PBEsol run on α-V2O5 in Pmmn, (010)-oriented surface, slab thickness = 5.8 Å finished: calculated E_gap = 1.6 eV; vs lab value: bulk V2O5 (Pmmn): band gap = 2.34 eV
HSE06 run on PbSn2Se3 in P-3m1, (11-20)-oriented surface, slab thickness = 4.2 Å finished: calculated E_gap = 1.8 eV